- monoclinic La4RuSi in C2/c, no. 15: r2SCAN net magnetic moment 0.08 μB/atom
- tetragonal LaBiO2Cl2 in P4mm, no. 99: r2SCAN with spin–orbit coupling valence spin splitting 11 meV, valence spin splitting coefficient α 0.21 eV Å, conduction spin splitting 140 meV, conduction spin splitting coefficient α 1.2 eV Å
- monoclinic KNpO2(NO3)3 in C2/c, no. 15: r2SCAN electron density of states mass 27 m_e, effective density of conduction states at 300 K 3.6e+21 per cm³, distance to the next conduction band of its spin 0.00 eV, distance to the conduction bottom of the other spin 0.50 eV, hole density of states mass 27 m_e, effective density of valence states at 300 K 3.5e+21 per cm³
- monoclinic Y6C2PSe3 in C2/m, no. 12: r2SCAN unscreened plasma energy of free electrons 3.04 eV, least unscreened plasma energy over polarisations 2.58 eV, lowest plasmon 1.06 eV, width of clear window above plasmon 0.36 eV, sunlight absorbed by an opaque piece 68 %, daylight through a 10 nm film 51 %
- rhombohedral MgZn3Sb3 in R-3, no. 148: r2SCAN permittivity at 633 nm (ε1) 12, permittivity at 633 nm (ε2) 9.6
- triclinic Li4FeW2SbO12 in P1, no. 1: r2SCAN+U calculated band gap with spin-orbit coupling 2.44 eV
- monoclinic SbAs2 in C2/m, no. 12: r2SCAN+rVV10 elastic constant (C11) 65.2 GPa, elastic constant (C12) 48.1 GPa, elastic constant (C13) 26.5 GPa, elastic constant (C22) 115 GPa, elastic constant (C23) 17.6 GPa, elastic constant (C33) 75.3 GPa
- orthorhombic NbW5 in Cmmm, no. 65: r2SCAN mean Bader basin volume (Nb) 13.3 Å³, mean Bader basin volume (W) 16.8 Å³
- orthorhombic La2Co3Si5 in Ibam, no. 72: r2SCAN electrons per atom (filled shells, La 5d) 2.5, band centre from the Fermi level (filled shells, La 5d) -2.93 eV, electrons per atom (filled shells, La 4f) 0.2, band centre from the Fermi level (filled shells, La 4f) -1.85 eV, electrons per atom (filled shells, Co 3d) 8.0, band centre from the Fermi level (filled shells, Co 3d) -1.66 eV
- BaCrF6 in C2/m: r2SCAN+U shifted to the HSE06 gap refractive index at long wavelengths 1.63, electronic permittivity 2.65, refractive index at 589 nm 1.65, birefringence at long wavelengths 0.076, birefringence at 589 nm 0.087, Abbe number 30
- C7H7NO5 in P21/c: r2SCAN+rVV10 distance to the next valence band 0.00 eV
- CeCm3(PO4)4 in Cm: r2SCAN+U shifted to the HSE06 gap refractive index at long wavelengths 1.74, electronic permittivity 3.02, refractive index at 589 nm 1.75, birefringence at long wavelengths 0.068, birefringence at 589 nm 0.070, Abbe number 78
- orthorhombic LaNi4In in Cmmm, no. 65: r2SCAN nearest neighbours (Ni–Ni) 2.48 Å, nearest neighbours (Ni–In) 2.59 Å, nearest neighbours (La–Ni) 2.76 Å
- hexagonal TiMnSn in P63/mmc, no. 194: r2SCAN site moments (Ti) -1.28 μB, site moments (Mn) 3.60 μB
- orthorhombic BaZnGa2Ge in Imm2, no. 44: r2SCAN states at the Fermi level per eV per atom of its element (Ba 5d) 0.16, states at the Fermi level per eV per atom of its element (Zn 3d) 0.007, states at the Fermi level per eV per atom of its element (Ga 4s) 0.038, states at the Fermi level per eV per atom of its element (Ga 4p) 0.20, states at the Fermi level per eV per atom of its element (Ge 4s) 0.022, states at the Fermi level per eV per atom of its element (Ge 4p) 0.20
- orthorhombic CaGeN2 in Pna21, no. 33: HSE06 calculated least direct gap 4.24 eV, calculated band gap with spin-orbit coupling 4.24 eV
- monoclinic C11H9F2NO3 in P21, no. 4: r2SCAN+rVV10 electron mass (along b) 8.0 m_e, electron mass (at 6° from c) 20 m_e
- hexagonal Sr3Ca2Sb3 in P63/mcm, no. 193: r2SCAN+rVV10 net magnetic moment 0.12 μB/atom
- La2Zn3Ga4Sn in P-4m2: r2SCAN states at the Fermi level 0.22 per eV per atom
- orthorhombic Y2Au in Pnma, no. 62: r2SCAN colour CIELAB (L*) 77, colour CIELAB (a*) -2, colour CIELAB (b*) 9, colour CIELAB (C*) 9
- orthorhombic Y2Mn5B4 in Fmmm, no. 69: r2SCAN mean Bader basin volume (Y) 14.6 Å³, mean Bader basin volume (Mn) 12.3 Å³, mean Bader basin volume (B) 12.1 Å³
- tetragonal CaPd2AsP in I4mm, no. 107: r2SCAN calculated band gap 0.00 eV
- tetragonal CaSc4Ir5 in P4/mmm, no. 123: r2SCAN formation energy -0.94 eV/atom
- tetragonal Sr2LaCu3O6 in P4/mmm, no. 123: r2SCAN+U net magnetic moment 0.00 μB/atom
- triclinic C11H17N5O in P-1, no. 2: r2SCAN+rVV10 electrons per atom (filled shells, C 2p) 2.8, band centre from the valence band top (filled shells, C 2p) -4.12 eV, electrons per atom (filled shells, H 1s) 0.7, band centre from the valence band top (filled shells, H 1s) -4.34 eV, electrons per atom (filled shells, O 2p) 4.7, band centre from the valence band top (filled shells, O 2p) -2.56 eV
- monoclinic YNi3ZnAl in P2/m, no. 10: r2SCAN field gradient Vzz (Y) 9.65 ×10²¹ V/m², field gradient's asymmetry (Y) 0.26, field gradient Vzz (Zn) 6.24 ×10²¹ V/m², field gradient's asymmetry (Zn) 0.08, quadrupole coupling size (Zn) 18.4 MHz, highest NQR line (Zn) 5.52 MHz
- orthorhombic HfCr6Ge6 in Amm2, no. 38: r2SCAN electrons per atom (filled shells, Ge 4p) 2.9, band centre from the Fermi level (filled shells, Ge 4p) -3.77 eV
- Pd6InO8 in Fm-3m: r2SCAN bulk modulus 162 GPa
- orthorhombic ScMnGe in Pnma, no. 62: r2SCAN field gradient Vzz (Sc) 0.74 ×10²¹ V/m², field gradient's asymmetry (Sc) 0.24, quadrupole coupling size (Sc) 3.93 MHz, highest NQR line (Sc) 0.837 MHz, field gradient Vzz (Mn) 1.31 ×10²¹ V/m², field gradient's asymmetry (Mn) 0.86
- ErCu2Ge2 in I4/mmm: r2SCAN (remark: metallic, and in good metals electrons carry most of the heat) bulk over shear modulus 1.86, longitudinal sound speed 4.69 km/s, transverse sound speed 2.62 km/s, mean sound speed 2.92 km/s, Debye temperature 342 K, minimum lattice thermal conductivity 0.86 W/(m K)
- monoclinic NaLi6IrO6 in C2/m, no. 12: r2SCAN electron mass (at 3° from the normal to the ab plane) 8.5 m_e, electron mass (along b) 9.5 m_e, electron mass (at 3° from a) 23 m_e
- monoclinic LiCoCl3 in P21/m, no. 11: r2SCAN+U+rVV10 electron mass within layers 35 m_e, electron density of states mass 19 m_e, effective density of conduction states at 300 K 2.1e+21 per cm³, distance to the next conduction band of its spin 0.01 eV, hole mass 3.4 m_e, hole mass within layers 4.7 m_e